Simulation summary

With r2SCAN, we obtain for C substituting for O near the a-HfO2/a-InGaZn4O7 interface (6.2 Å from interface 1 on the amorphous InGaZn4O7 side) (remark: one site in one model; a metastable level in HSE06; the glass itself may hold the carrier; includes a wider rearrangement of the stack; an unsure charge correction; the same calculation in HSE06 missed its lab check) a transition level above valence band of amorphous InGaZn4O7 (+5/+4) of 0.21 eV.
With HISS, we obtain for interstitial-type Ga defect near the boundary of non-crystalline Al2O3 on non-crystalline InGaZn4O7 (0.2 Å from interface 1 on the a-Al2O3 side, q = +3: 4 O neighbours, q = +1: 3 O + 2 Zn neighbours) (remark: one site in one model; a metastable level in HSE06; the same calculation in HSE06 missed its lab check) a transition level above valence band of amorphous InGaZn4O7 (+2/+1) of 2.43 eV.